[DFT-r2SCAN] trigonal Sr2EuMgSi2O8 (P-3): crystallographic density Dx = 4.99 g/cc, energy above the lowest-energy combination of other phases = 12 meV atom⁻¹, cohesion energy = 6.05 eV/atom
[r2SCAN+U] triclinic CsTaW6SbO24(NO2) (P1): formation energy = -2.06 eV/atom